Simulation summary

crystal & space group & case & method & remark & result & observed \\
\hline
Al$_2$O$_3$ & Pbca, No. 61 & calculated at 600 K & DFT (r2SCAN) & - & frequency below which heat is carried (50%) 152 cm-1; frequency below which heat is carried (90%) 404 cm-1 & - \\
Cu$_2$SiSeS$_2$ & Imm2, No. 44 & electron transport & r2SCAN+SOC & The undoped crystal's own electrons and holes change the coefficient by 10 μV/K or more up to 10¹⁸ per cm³ at 600 K and up to 10¹⁹ at 900 K, and the second set's often at heavier doping and lower temperature too. Those values hang on the gap, and on giving electrons and holes the same relaxation time. r2SCAN usually makes a gap too narrow. HSE06 gives these bands a gap of 1.26 eV & Seebeck coefficient at 900 K (doping 1e+18 per cm³) -205 μV/K; Seebeck coefficient at 900 K (doping 1e+19 per cm³) -303 μV/K; Seebeck coefficient at 900 K (doping 1e+20 per cm³) -249 μV/K; Seebeck coefficient at 900 K (doping 1e+21 per cm³) -86 μV/K & - \\
K$_3$NaCr$_2$O$_8$ & P-3m1, No. 164 & electron transport & r2SCAN+SOC & The electrons are so heavy that they may hop rather than move in bands, which the calculation assumes & Seebeck coefficient at 900 K (doping 1e+18 per cm³) -857 μV/K; Seebeck coefficient at 900 K (doping 1e+19 per cm³) -659 μV/K; Seebeck coefficient at 900 K (doping 1e+20 per cm³) -460 μV/K; Seebeck coefficient at 900 K (doping 1e+21 per cm³) -262 μV/K & - \\
RbAsO$_2$ & Pbcm, No. 57 & electron transport & r2SCAN+SOC & - & highest power factor over relaxation time (300 K) 21 ×10¹⁰ W/(m K² s); highest power factor over relaxation time (600 K) 35 ×10¹⁰ W/(m K² s); highest power factor over relaxation time (900 K) 41 ×10¹⁰ W/(m K² s) & - \\
Cu$_2$InAlSe$_4$ & I-42m, No. 121 & - & DFT (r2SCAN) & - & isochoric specific heat at 298 K 0.320 J/(g K) & - \\
BiMnIn$_2$S$_6$ & P-1, No. 2 & - & DFT (r2SCAN) & - & mean on site force constant (Bi) 101 N/m; mean on site force constant (Mn) 119 N/m; mean on site force constant (In) 146 N/m; mean on site force constant (S) 108 N/m & - \\
Gd$_3$BiO$_7$ & Cmcm, No. 63 & calculated at 300 K & DFT (r2SCAN) & - & cubic forces at classical thermal displacements percent of harmonic 15; four phonon percent of heat carrying phonons scattering 17; tunnelling percent of conductivity 23 & - \\
BiCrO3 & C2/c & - & r2SCAN+U & - & energy above hull 20 meV/atom; density 8.62 g/cm³; formation energy with spin-orbit coupling -1.762 eV/atom & density 8.715 g/cm³ (perovskite, from unit-cell volume) \\
CsUO$_3$Cl & P2$_1$/m, No. 11 & calculated at 300 K & DFT (r2SCAN) & - & lattice thermal conductivity 1.0 W/(m K); isotopically pure lattice thermal conductivity 1.0 W/(m K); lattice thermal conductivity in 100 nm grains 0.93 W/(m K); lattice thermal diffusivity 0.68 mm²/s; isochoric heat capacity 1.52 MJ/(m³ K); heat capacity weighted anharmonic linewidth percent of frequency 4.9 & - \\
Ca2ZnIrO6 & C2/m & - & r2SCAN and HSE06 & - & strongest infrared line 604 cm-1; strongest infrared line's intensity 1889 km/mol; total infrared intensity 10897 km/mol; highest polar longitudinal frequency 765 cm-1 & - \\
In$_2$SiS$_3$ & P-1, No. 2 & p-type carriers & HSE06+SOC & - & highest power factor over relaxation time (with a coefficient of at least 100 microvolt per K, 300 K) 10 ×10¹⁰ W/(m K² s) & - \\
MgZnHfO$_4$ & Imma, No. 74 & calculated at 300 K & DFT (r2SCAN) & - & median free path (heat carriers) 120 nm; median speed (heat carriers) 3.2 km/s; median lifetime (heat carriers) 29 ps & - \\
SrCaNF & R3m & - & DFT (r2SCAN) & - & strongest infrared line 316 cm-1; strongest infrared line's intensity 1673 km/mol; total infrared intensity 2750 km/mol; highest polar longitudinal frequency 519 cm-1 & - \\
Ti$_3$GeN$_2$ & P6$_3$/mmc, No. 194 & - & DFT (r2SCAN) & - & nearest neighbours (Ti–N) 2.09 Å; nearest neighbours (Ti–Ge) 2.70 Å & - \\
AgCuAl$_2$Se$_4$ & I-42m, No. 121 & electron transport & HSE06+SOC & - & Seebeck coefficient at 900 K (doping 1e+18 per cm³) -414 μV/K; Seebeck coefficient at 900 K (doping 1e+19 per cm³) -224 μV/K; Seebeck coefficient at 900 K (doping 1e+20 per cm³) -82 μV/K & - \\
NaP$_4$N$_7$ & C2/c, No. 15 & calculated at 300 K & DFT (r2SCAN) & - & median free path (heat carriers) 90 nm; median speed (heat carriers) 4.6 km/s; median lifetime (heat carriers) 17 ps & - \\
SrCaSn$_2$O$_6$ & Pmc2$_1$, No. 26 & - & DFT (r2SCAN) & - & strongest infrared line 619 cm-1; strongest infrared line's intensity 860 km/mol; total infrared intensity 7392 km/mol; highest polar longitudinal frequency 735 cm-1 & - \\
Al$_4$TiO$_8$ & C2/m, No. 12 & electron transport & r2SCAN+SOC & - & highest power factor over relaxation time (300 K) 16 ×10¹⁰ W/(m K² s); highest power factor over relaxation time (600 K) 22 ×10¹⁰ W/(m K² s); highest power factor over relaxation time (900 K) 25 ×10¹⁰ W/(m K² s) & - \\
Sc$_5$ZrZn$_4$ & P4/mmm, No. 123 & - & DFT (r2SCAN) & - & plasma energy 3.4 eV; root mean square Fermi speed 0.33 ×10⁶ m/s; coupling weighted logarithmic mean phonon energy 14 meV; coupling weighted root mean square phonon energy 18 meV; lambda times mean square phonon energy 160 meV²; phonon energy below which half of lambda lies 14 meV & - \\
GaAs3O9 & Cc & - & DFT (r2SCAN) & - & powder d 1.42 pm/V; largest d with pump and harmonic polarised alike 2.04 pm/V; Miller ratio 0.147 pm/V & - \\
CaLa$_4$Si$_3$O$_{13}$ & P6$_3$, No. 173 & - & DFT (r2SCAN) & without LO-TO splitting & highest zone-center phonon frequency 1014 cm-1 & - \\
YAgCr$_2$O$_8$ & I-4, No. 82 & - & DFT (r2SCAN) & - & highest polar longitudinal frequency 949 cm-1 & - \\
ZnV2O6 & P-1 & at 300 K & DFT (r2SCAN) & - & lattice thermal conductivity 3.3 W/(m K); isotopically pure lattice thermal conductivity 3.3 W/(m K); lattice thermal conductivity in 100 nm grains 2.7 W/(m K); lattice thermal diffusivity 1.2 mm²/s; isochoric heat capacity 2.72 MJ/(m³ K); heat capacity weighted anharmonic linewidth percent of frequency 2.8 & - \\
Cu$_2$MgRh$_4$S$_8$ & R-3m, No. 166 & - & HSE06+SOC & - & undoped Seebeck coefficient with scattering by density of states (600 K) -821 μV/K; undoped Seebeck coefficient with scattering by density of states (900 K) -555 μV/K & - \\